Calculated properties

At the r2SCAN+rVV10 level, orthorhombic CoRh₂Sb₃ (No. 62) (spin polarisation off) shows a density of 9.87 g/cm³, a cohesive energy of 4.51 eV/atom and a states at Fermi level of 0.461 per eV per atom. According to r2SCAN+rVV10, monoclinic OSeZn₂ (No. 4) (spin polarisation off) has a density of 5.48 g/cm³ and a cohesive energy of 3.38 eV/atom. At the DFT (r2SCAN) level, hexagonal B₃Mn₄N (No. 187) shows a density of 6.64 g/cm³, an energy above competing phases of 564 meV/atom, a cohesive energy of 4.55 eV/atom and a states at Fermi level of 0.28 per eV per atom. According to DFT (r2SCAN), triclinic AgIr₂O₆Sc (No. 2) has a density of 8.94 g/cm³, an energy above competing phases of 25 meV/atom, a cohesive energy of 5.36 eV/atom and a states at Fermi level of 0.31 per eV per atom. According to DFT (PBEsol), tetragonal Be₃FePd₂ (No. 123) has a density of 8.03 g/cm³, an energy above competing phases of 33 meV/atom and a states at Fermi level of 0.39 per eV per atom. According to DFT (r2SCAN), tetragonal Na₄SSe₄W (No. 129) has a density of 3.81 g/cm³, an energy above competing phases of 172 meV/atom and a cohesive energy of 3.37 eV/atom. According to DFT (r2SCAN), cubic CdCu₂O₄ (No. 227) has a density of 6.40 g/cm³, an energy above competing phases of 90 meV/atom and a cohesive energy of 3.67 eV/atom. At the r2SCAN+U+rVV10 level, triclinic Br₇CrIn (No. 2) shows a density of 4.61 g/cm³ and an energy above competing phases of 19 meV/atom.